DFT results

## Ba3SnS4 (Pm-3m, no. 221)
r2SCAN+rVV10 shifted to the HSE06 gap results
direct absorption at 589 nm: 14 per μm
efficiency of an ideal solar cell 0.5 μm thick by direct absorption: 31.7 %

## Gd3CoNi (C2/m, no. 12)
r²SCAN results
mean Bader charge (Gd): 0.95 e
mean Bader charge (Co): -1.57 e
mean Bader charge (Ni): -1.28 e

## FeTi4S8 (C2/m)
r²SCAN results
site moments (Fe): 3.16 μB

## YMgInSn (Pmmm)
r²SCAN results
bulk modulus: 58 GPa

## Sr2ScPuO6 (P2_1/c, no. 14)
r²SCAN results
magnetisation: 0.25 T

## Ir2VTe6 (C2/m, no. 12)
r²SCAN results
formation energy: -0.4 eV/atom

## YCu2Si2 (P4/nmm, no. 129)
r²SCAN results
mean Bader charge (Y): 1.72 e
mean Bader charge (Cu): -0.53 e
mean Bader charge (Si): -0.33 e

## CoRhP (P4/nmm, no. 129)
r²SCAN results
permittivity at 633 nm (ε1): 12
permittivity at 633 nm (ε2): 18

## Sc4NiZn3 (P4/mmm, no. 123)
r²SCAN results
plasma frequency: 4.48 eV
rms Fermi velocity: 4.41 ×10⁵ m/s
resistivity times mean free path: 11.4 ×10⁻¹⁶ Ω m²
lowest plasma frequency: 4.11 eV
highest plasma frequency: 4.65 eV
resistivity times mean free path along best axis: 10.7 ×10⁻¹⁶ Ω m²

## Sr2CaAu2 (P4/mbm, no. 127)
r²SCAN results
states at the Fermi level per eV per atom of its element (Sr 4d): 0.68
states at the Fermi level per eV per atom of its element (Ca 3d): 0.70
states at the Fermi level per eV per atom of its element (Au 5d): 0.046

## Pu2TcH6 (Fm-3m, no. 225)
HSE06 results
calculated gap of one spin: 3.08 eV

## Sr4Bi4Mn2Nb4O23 (C2/m, no. 12)
r2SCAN+U results
field gradient Vzz (Sr): 2.81 ×10²¹ V/m²
field gradient's asymmetry (Sr): 0.58
quadrupole coupling size (Sr): 20.7 MHz
highest NQR line (Sr): 3.35 MHz
field gradient Vzz (Bi): -39.8 ×10²¹ V/m²
field gradient's asymmetry (Bi): 0.24

## La12Ni5Bi (Immm, no. 71)
r²SCAN results
states at the Fermi level: 0.91 per eV per atom

## Na2SbB3O8 (P2_1/c, no. 14)
r²SCAN results
gap slope with pressure: 43.4 meV/GPa
calculated gap slope with log volume: -1.85 eV
hydrostatic bulk modulus: 42.7 GPa

## La4TeS3 (P6_3/mmc, no. 194)
r2SCAN+rVV10 results
interband ε2 (3 eV): 4.3
interband ε2 (5 eV): 6.0

## Y3PdAg (P-1, no. 2)
r²SCAN results
plasma frequency: 2.33 eV
rms Fermi velocity: 2.50 ×10⁵ m/s
resistivity times mean free path: 24.2 ×10⁻¹⁶ Ω m²
lowest plasma frequency: 2.07 eV
highest plasma frequency: 2.59 eV
resistivity times mean free path along best axis: 20.4 ×10⁻¹⁶ Ω m²

## Cu5Al (Amm2, no. 38)
r²SCAN results
width of hyperbolic range: 0.00 eV
mean interband ε2 from 800 to 2500 nm: 50

## Ba6Cu2Sn7 (C2/m, no. 12)
r²SCAN results
nearest neighbours (Cu–Sn): 2.79 Å
nearest neighbours (Sn–Sn): 2.94 Å
nearest neighbours (Ba–Sn): 3.51 Å

## YSn2 (Cmcm)
r²SCAN results
mean Bader charge (Y): 1.55 e
mean Bader charge (Sn): -0.77 e

## Sc8Rh2Al (Imm2, no. 44)
r²SCAN results
reflectance (450 nm): 44 %
reflectance (550 nm): 51 %
reflectance (633 nm): 52 %
reflectance (650 nm): 53 %

## Ba2Mg3H10 (C2/m, no. 12)
r²SCAN results
volume: 13 Å³/atom

## RaLaEuZnO5 (Fmmm, no. 69)
r²SCAN results
energy above hull: 23 meV/atom
cohesive energy: 5.43 eV/atom
density: 8.07 g/cm³
formation energy with spin-orbit coupling: -2.856 eV/atom

## Sr3Mn2RhO9 (P-3m1, no. 164)
HSE06 results
sizes of the largest moments within atomic spheres (Mn): 2.58 μB
sizes of the largest moments within atomic spheres (Rh): 0.61 μB

## Li4MgPt2Al (P-4m2)
r²SCAN results
mean Bader basin volume (Li): 3.4 Å³
mean Bader basin volume (Mg): 7.4 Å³
mean Bader basin volume (Pt): 42.3 Å³
mean Bader basin volume (Al): 9.5 Å³